Relaxed structures from a DFT study of N on P's site at the P core of the 90° Shockley partial in InP (F-43m)

They can include metastable forms and reference structures, such as a clean host or a free molecule. Learned potentials proposed many of the starting structures, and made any amorphous part.

The defect in the dipole's cell (In288NP287), relaxed in r2SCAN:
576
Lattice="20.4103 -20.5032 0.021 22.9027 20.5032 -0.0398 0 0 16.707" pbc="T T T"
P 11.417 -10.672 0.021
P 21.143 -7.261 0.002
P 28.305 -7.263 0
In 8.951 -6.365 0.016
In 23.553 -6.397 0.001
In 30.706 -6.422 0.021
P 8.852 -3.81 0.015
In 3.958 -2.98 0.004
In 18.938 -2.985 0.001
P 19.366 -0.45 -0.006
In 1.103 0.425 0
In 8.183 0.41 0.034
P 36.874 2.932 -0.011
P 22.073 2.989 -0.008
In 17.376 3.903 -0.004
In 24.49 3.86 -0.01
P 31.885 6.344 0.035
P 17.439 6.447 0.004
P 24.601 6.416 -0.004
In 34.306 7.247 -0.009
In 19.832 7.281 -0.003
In 27.023 7.257 0.002
P 19.84 9.833 0.003
P 27.055 9.819 -0.005
In 15.033 10.628 0.026
In 22.236 10.691 -0.009
In 29.474 10.681 0.007
P 22.18 13.249 -0.017
P 29.441 13.245 -0.015
In 17.384 14.028 -0.01
In 24.586 14.101 -0.022
P 3.528 -0.442 0.064
In 31.866 3.761 0.104
P 15 13.176 0.084
In 14.545 0.602 0.197
In 33.167 -3.109 0.267
P 33.923 -0.635 0.891
In 12.054 0.603 1.462
P 35.994 -0.634 1.736
P 12.759 -3.714 1.93
In 12.675 -6.293 2.031
P 30.053 -0.511 2.001
In 25.395 0.435 1.992
In 40.841 0.445 2.035
P 11.423 3.048 2.011
In 6.753 3.895 2.031
In 13.781 3.96 2.042
In 9.061 7.283 2.03
P 20.816 16.641 2.045
In 23.209 17.506 2.043
P 22.833 20.054 2.043
P 17.62 -17.509 2.086
In 20.033 -16.65 2.092
P 19.911 -14.096 2.091
P 27.08 -14.061 2.067
In 15.031 -13.265 2.097
In 22.318 -13.243 2.09
P 15.038 -10.685 2.093
P 22.284 -10.686 2.088
P 29.445 -10.679 2.078
In 31.853 -9.894 2.084
In 10.216 -9.764 2.115
In 17.466 -9.821 2.094
In 24.683 -9.824 2.089
P 31.837 -7.356 2.093
P 17.522 -7.254 2.1
P 24.721 -7.269 2.087
P 10.233 -7.177 2.102
In 19.951 -6.403 2.093
In 27.122 -6.43 2.085
P 27.236 -3.872 2.075
P 5.217 -3.818 2.106
P 20.124 -3.843 2.094
In 29.629 -3.051 2.062
In 36.501 -3.147 2.094
In 22.556 -2.973 2.071
In 7.642 -2.914 2.141
In 15.289 -2.921 2.063
P 15.906 -0.431 2.12
P 22.955 -0.43 2.058
In 4.779 0.428 2.13
In 18.282 0.427 2.111
P 4.389 2.975 2.07
P 18.506 2.985 2.085
P 25.714 2.982 2.062
In 35.544 3.719 2.076
In 28.172 3.802 2.068
In 20.9 3.852 2.087
P 35.508 6.316 2.067
P 21.004 6.41 2.088
P 28.249 6.373 2.08
P 13.829 6.497 2.071
In 30.68 7.23 2.128
In 16.24 7.267 2.091
In 23.406 7.275 2.087
P 16.238 9.813 2.111
P 23.436 9.836 2.083
P 30.708 9.813 2.094
In 18.629 10.664 2.09
In 25.848 10.69 2.084
P 18.577 13.217 2.089
P 25.81 13.253 2.071
In 20.964 14.085 2.073
In 28.226 14.125 2.076
In 34.22 -6.545 2.221
P 33.035 2.876 2.246
P 7.234 -0.375 2.252
P 34.153 -4.007 2.394
In 32.354 0.407 2.643
P 12.317 -0.411 3.855
In 28.841 0.411 4.044
In 37.08 0.424 3.986
In 11.646 -2.879 4.088
P 26.455 -0.446 4.134
P 39.558 -0.44 4.053
In 1.128 0.43 4.149
P 14.914 2.991 4.12
P 36.848 2.968 4.146
P 7.873 3.106 4.141
In 39.287 3.838 4.128
In 10.263 3.943 4.111
P 10.253 6.485 4.12
P 24.423 16.645 4.139
In 19.627 17.522 4.129
P 21.224 -17.522 4.179
In 23.626 -16.663 4.182
P 16.276 -14.105 4.179
P 23.504 -14.108 4.179
In 25.899 -13.253 4.173
In 18.697 -13.247 4.178
P 11.423 -10.68 4.194
P 18.677 -10.686 4.178
P 25.851 -10.7 4.176
In 28.248 -9.873 4.171
In 13.837 -9.764 4.172
In 21.091 -9.831 4.177
P 21.144 -7.272 4.176
P 28.247 -7.332 4.178
P 13.866 -7.179 4.152
In 30.655 -6.586 4.187
In 16.318 -6.36 4.184
In 23.55 -6.405 4.174
In 9.03 -6.237 4.193
P 30.628 -4.063 4.174
P 37.69 -3.905 4.2
P 16.451 -3.796 4.192
P 23.703 -3.849 4.171
P 9.065 -3.63 4.198
In 3.928 -2.993 4.183
In 18.926 -2.966 4.182
In 26.108 -2.991 4.167
P 3.532 -0.45 4.173
P 19.371 -0.433 4.237
In 14.712 0.415 4.194
In 21.802 0.43 4.181
P 29.364 2.932 4.186
P 22.092 2.983 4.167
In 17.307 3.835 4.163
In 24.512 3.847 4.158
P 31.882 6.345 4.242
P 17.401 6.394 4.18
P 24.62 6.41 4.166
In 34.311 7.236 4.163
In 12.648 7.296 4.169
In 19.798 7.251 4.173
In 27.043 7.261 4.17
P 12.634 9.836 4.174
P 19.821 9.808 4.176
P 27.083 9.834 4.165
In 15.045 10.613 4.21
In 22.218 10.675 4.17
In 29.503 10.726 4.174
P 22.168 13.234 4.162
P 29.509 13.309 4.158
In 17.389 14.043 4.186
In 24.572 14.09 4.156
In 31.854 3.765 4.33
P 15.022 13.153 4.263
In 8.357 0.588 4.382
In 32.921 -3.131 4.474
P 32.259 -0.643 5.124
In 10.843 0.594 5.654
P 30.187 -0.644 5.96
P 36.121 -0.504 6.133
In 40.813 0.43 6.144
P 11.428 3.045 6.177
In 20.89 3.839 6.248
In 13.815 3.875 6.227
P 13.823 6.436 6.25
In 9.062 7.279 6.222
P 25.801 13.237 6.241
In 20.965 14.093 6.248
In 28.215 14.102 6.239
P 20.814 16.652 6.229
In 23.207 17.519 6.228
P 22.843 20.07 6.192
P 17.598 -17.52 6.26
In 20.017 -16.663 6.266
P 19.901 -14.105 6.27
P 27.079 -14.066 6.275
In 22.31 -13.252 6.269
In 15.073 -13.221 6.268
P 15.055 -10.654 6.257
P 22.276 -10.693 6.268
P 29.446 -10.678 6.263
In 31.848 -9.872 6.292
In 10.218 -9.767 6.281
In 17.483 -9.811 6.265
In 24.675 -9.831 6.261
P 17.537 -7.251 6.258
P 24.709 -7.277 6.267
P 31.839 -7.332 6.298
P 10.233 -7.18 6.278
In 27.112 -6.456 6.272
In 19.962 -6.402 6.265
In 12.674 -6.296 6.263
P 27.202 -3.902 6.274
P 5.196 -3.847 6.261
P 20.135 -3.847 6.264
P 12.746 -3.711 6.269
In 29.594 -3.135 6.287
In 36.497 -3.051 6.277
In 22.567 -2.981 6.277
In 7.609 -2.921 6.264
In 15.256 -2.906 6.298
P 6.989 -0.433 6.316
P 22.967 -0.441 6.269
In 4.62 0.422 6.296
In 18.122 0.433 6.307
In 25.375 0.448 6.257
P 4.38 2.981 6.257
P 18.483 2.98 6.254
P 25.697 2.992 6.26
In 28.143 3.823 6.261
In 35.638 3.843 6.278
In 6.754 3.887 6.257
P 20.999 6.4 6.256
P 28.24 6.389 6.269
P 35.558 6.403 6.253
In 16.224 7.248 6.272
In 23.403 7.263 6.25
In 30.666 7.258 6.307
P 16.234 9.798 6.299
P 23.433 9.823 6.253
P 30.703 9.833 6.27
In 18.627 10.649 6.267
In 25.846 10.675 6.25
P 18.585 13.202 6.267
In 34.231 -6.532 6.365
P 15.659 -0.367 6.416
P 33.22 2.936 6.431
P 34.18 -3.989 6.475
In 33.844 0.461 6.819
P 10.573 -0.432 8.03
In 29.159 0.37 8.238
In 37.357 0.401 8.167
In 25.894 -13.2 8.347
In 28.274 -9.811 8.345
P 13.896 -7.227 8.328
In 16.337 -6.391 8.35
P 16.491 -3.837 8.345
In 18.938 -2.984 8.349
In 11.272 -2.9 8.26
P 39.741 -0.456 8.278
P 19.366 -0.45 8.345
P 26.66 -0.44 8.276
In 21.769 0.441 8.33
P 29.403 2.926 8.332
P 36.877 2.934 8.345
P 7.932 2.987 8.324
P 22.072 2.99 8.343
P 14.998 3.117 8.336
In 10.291 3.904 8.277
In 17.376 3.903 8.348
In 24.49 3.861 8.341
In 39.292 3.853 8.323
P 24.601 6.416 8.347
P 10.251 6.454 8.306
In 34.306 7.249 8.346
In 12.644 7.284 8.339
In 19.831 7.281 8.348
P 27.055 9.819 8.346
In 22.236 10.691 8.342
P 22.18 13.249 8.336
P 29.44 13.245 8.337
In 24.586 14.101 8.33
P 24.448 16.658 8.313
In 19.611 17.489 8.328
P 21.216 -17.522 8.356
In 23.614 -16.659 8.361
P 16.281 -14.091 8.361
P 23.51 -14.099 8.357
In 18.703 -13.236 8.361
P 11.418 -10.669 8.375
P 18.679 -10.674 8.359
P 25.872 -10.651 8.351
In 13.844 -9.798 8.352
In 21.096 -9.82 8.358
P 21.147 -7.259 8.359
P 28.306 -7.26 8.362
In 8.951 -6.365 8.369
In 23.557 -6.395 8.359
In 30.71 -6.424 8.376
P 37.655 -3.926 8.373
P 8.851 -3.81 8.367
P 23.752 -3.835 8.372
In 3.958 -2.98 8.358
In 26.18 -2.971 8.391
P 3.528 -0.441 8.42
In 1.104 0.425 8.354
In 8.183 0.41 8.389
P 31.884 6.349 8.393
P 17.44 6.447 8.358
In 27.023 7.257 8.352
P 12.625 9.835 8.37
P 19.84 9.833 8.355
In 15.033 10.628 8.387
In 29.473 10.682 8.36
P 15 13.175 8.439
In 17.384 14.029 8.352
P 30.763 -3.863 8.457
In 14.544 0.602 8.549
In 31.867 3.768 8.47
In 33.17 -3.093 8.625
P 33.923 -0.621 9.247
In 12.054 0.602 9.817
P 35.993 -0.63 10.09
P 12.756 -3.715 10.282
P 17.624 -17.507 10.441
In 20.036 -16.647 10.447
P 19.915 -14.093 10.446
P 27.085 -14.049 10.421
In 22.322 -13.239 10.446
P 15.037 -10.686 10.446
P 22.291 -10.682 10.444
P 29.447 -10.659 10.433
In 17.465 -9.822 10.448
In 24.691 -9.82 10.446
P 24.725 -7.266 10.445
In 19.947 -6.403 10.446
In 12.674 -6.294 10.383
P 20.108 -3.842 10.45
In 22.533 -2.968 10.431
In 15.285 -2.923 10.412
P 30.082 -0.597 10.409
P 22.947 -0.427 10.413
In 25.388 0.442 10.35
In 40.844 0.447 10.391
P 4.393 2.981 10.423
P 11.424 3.047 10.367
P 18.506 2.984 10.437
P 25.709 2.989 10.418
In 35.544 3.719 10.432
In 28.166 3.812 10.427
In 6.755 3.905 10.386
In 20.899 3.854 10.437
In 13.784 3.955 10.401
P 35.508 6.316 10.421
P 21.005 6.411 10.439
P 28.246 6.381 10.435
P 13.836 6.491 10.437
In 9.065 7.299 10.386
In 16.244 7.267 10.447
In 23.406 7.278 10.437
P 23.437 9.837 10.434
P 30.707 9.817 10.448
In 18.634 10.661 10.445
In 25.849 10.693 10.434
P 18.582 13.213 10.445
P 25.811 13.256 10.423
In 20.968 14.084 10.428
In 28.228 14.126 10.429
P 20.826 16.64 10.41
In 23.216 17.51 10.401
P 22.837 20.057 10.4
In 15.031 -13.266 10.45
In 10.216 -9.763 10.469
In 31.834 -9.821 10.475
P 17.519 -7.254 10.453
P 31.803 -7.265 10.505
P 10.232 -7.176 10.455
In 27.121 -6.425 10.453
P 27.321 -3.876 10.49
P 5.219 -3.816 10.459
In 36.46 -3.141 10.483
In 7.644 -2.912 10.494
P 15.905 -0.434 10.471
In 4.781 0.433 10.484
In 18.279 0.427 10.461
In 30.678 7.235 10.484
P 16.243 9.812 10.468
In 34.214 -6.541 10.566
P 7.235 -0.374 10.606
P 33.037 2.872 10.605
In 29.773 -3.183 10.725
P 34.093 -4.008 10.774
In 32.355 0.403 11.012
P 12.319 -0.413 12.208
In 37.077 0.426 12.337
In 11.646 -2.88 12.442
P 39.556 -0.438 12.406
In 28.831 0.413 12.382
P 21.234 -17.513 12.533
In 23.635 -16.649 12.536
P 16.276 -14.105 12.532
P 23.521 -14.091 12.533
In 18.697 -13.246 12.532
In 25.917 -13.221 12.526
P 11.421 -10.682 12.548
P 18.677 -10.686 12.531
P 25.891 -10.66 12.529
In 13.834 -9.766 12.526
In 21.092 -9.831 12.53
In 28.291 -9.801 12.525
P 21.14 -7.272 12.529
P 13.862 -7.181 12.505
P 28.318 -7.243 12.533
In 16.313 -6.362 12.537
In 23.544 -6.405 12.527
In 9.031 -6.235 12.547
In 30.66 -6.231 12.547
P 16.437 -3.798 12.544
P 23.687 -3.849 12.522
In 3.934 -2.99 12.537
In 18.907 -2.964 12.533
In 26.088 -2.999 12.516
P 3.535 -0.446 12.527
P 26.444 -0.449 12.484
In 1.133 0.437 12.503
In 14.715 0.408 12.548
In 21.792 0.437 12.532
P 29.358 2.931 12.537
P 14.92 2.982 12.474
P 22.087 2.988 12.52
P 36.849 2.968 12.5
P 7.875 3.111 12.495
In 17.31 3.833 12.517
In 39.289 3.838 12.482
In 10.265 3.948 12.465
In 24.504 3.855 12.51
P 17.407 6.392 12.534
P 24.617 6.417 12.519
P 10.255 6.492 12.473
In 19.803 7.249 12.526
In 34.309 7.234 12.517
In 12.647 7.311 12.522
In 27.038 7.273 12.52
P 19.827 9.805 12.53
P 27.082 9.843 12.518
P 12.635 9.854 12.528
In 22.223 10.675 12.524
In 29.503 10.73 12.528
P 22.173 13.233 12.515
P 29.509 13.312 12.511
In 17.386 14.037 12.538
In 24.576 14.091 12.51
P 24.431 16.647 12.494
In 19.622 17.525 12.483
N 30.678 -4.016 12.568
P 37.686 -3.911 12.555
P 9.065 -3.629 12.552
P 19.363 -0.432 12.59
P 31.879 6.344 12.596
In 15.05 10.623 12.563
P 15.016 13.16 12.614
In 8.358 0.592 12.735
In 31.848 3.765 12.681
In 32.706 -3.237 12.803
P 32.235 -0.704 13.46
In 10.844 0.595 14.006
P 30.157 -0.702 14.27
In 29.68 -3.241 14.376
P 36.116 -0.505 14.482
In 40.813 0.431 14.498
P 11.43 3.045 14.528
P 22.843 20.072 14.544
P 17.6 -17.519 14.613
In 20.019 -16.661 14.619
P 19.903 -14.104 14.622
P 27.085 -14.055 14.627
In 22.313 -13.251 14.621
In 15.068 -13.227 14.621
P 15.051 -10.659 14.61
P 22.28 -10.692 14.62
P 29.451 -10.659 14.615
In 10.218 -9.767 14.635
In 17.479 -9.814 14.618
In 24.68 -9.832 14.611
In 31.833 -9.801 14.611
P 17.531 -7.254 14.611
P 24.704 -7.28 14.617
P 10.232 -7.18 14.632
P 31.813 -7.244 14.602
In 27.103 -6.463 14.614
In 19.955 -6.403 14.617
In 12.673 -6.297 14.618
P 27.256 -3.918 14.571
P 5.199 -3.846 14.616
P 20.114 -3.848 14.612
P 12.744 -3.712 14.624
In 36.444 -3.056 14.597
In 22.537 -2.977 14.617
In 7.611 -2.919 14.618
P 22.954 -0.438 14.618
In 4.622 0.427 14.65
In 25.359 0.457 14.597
P 4.383 2.986 14.61
P 18.483 2.979 14.61
P 25.69 3 14.609
In 20.889 3.84 14.605
In 28.131 3.842 14.6
In 35.627 3.829 14.629
In 6.757 3.896 14.61
In 13.818 3.871 14.576
P 13.829 6.43 14.59
P 21 6.4 14.613
P 28.235 6.403 14.617
P 35.552 6.392 14.606
In 16.228 7.249 14.623
In 9.067 7.294 14.572
In 23.404 7.264 14.607
P 16.239 9.798 14.649
P 23.434 9.824 14.609
P 30.702 9.835 14.623
In 18.633 10.646 14.619
In 25.846 10.677 14.606
P 18.589 13.198 14.617
P 25.802 13.238 14.596
In 20.968 14.092 14.599
In 28.217 14.104 14.593
P 20.82 16.651 14.574
In 23.211 17.521 14.578
In 34.229 -6.525 14.725
In 15.252 -2.907 14.656
P 6.99 -0.431 14.668
In 18.121 0.433 14.664
In 30.665 7.26 14.66
P 34.114 -3.986 14.782
P 15.659 -0.37 14.772
P 33.209 2.906 14.773
In 33.825 0.421 15.154
P 10.574 -0.431 16.383
In 29.13 0.391 16.524
In 37.35 0.399 16.519
P 30.765 -3.86 16.643
In 11.272 -2.899 16.615
P 39.735 -0.456 16.629
P 26.644 -0.44 16.61
In 10.291 3.904 16.627
P 21.216 -17.523 16.709
In 23.614 -16.659 16.714
P 16.279 -14.092 16.713
P 23.51 -14.099 16.71
In 18.701 -13.237 16.713
In 25.894 -13.201 16.701
P 18.677 -10.675 16.711
P 25.872 -10.652 16.705
In 13.843 -9.799 16.705
In 21.094 -9.822 16.709
In 28.274 -9.814 16.704
P 13.896 -7.228 16.682
In 16.337 -6.392 16.705
P 37.651 -3.928 16.679
P 16.491 -3.838 16.702
P 23.741 -3.838 16.689
In 26.164 -2.973 16.667
In 21.77 0.441 16.686
P 29.396 2.94 16.656
P 7.932 2.987 16.675
P 14.998 3.117 16.688
In 39.289 3.851 16.675
P 10.251 6.453 16.652
In 12.645 7.283 16.667
P 12.626 9.833 16.665
P 24.447 16.658 16.666
In 19.606 17.489 16.662
